DFT results

According to r2SCANh, orthorhombic ScAl2P3 (scandium aluminum phosphide) (space group Cmc2_1) has a calculated min. direct gap of 2.37 eV, a mass density of 2.40 g cm⁻³ and a formation energy ΔE_cp relative to the most competing phases of 213 meV per atom.